First-principles data

Q: What does r2SCAN+U+rVV10 give for CsKCoI4 (P21/m)?
A: The energy above hull is 0.0 meV/atom, the density is 4.15 g/cm³ and the formation energy with spin-orbit coupling is -1.129 eV/atom.

Task: estimate the r2SCAN+rVV10 result for AgAtIn2Te3 (Cm, monoclinic).
Answer: energy above hull 17 meV/atom, density 6.04 g/cm³ and formation energy with spin-orbit coupling -0.337 eV/atom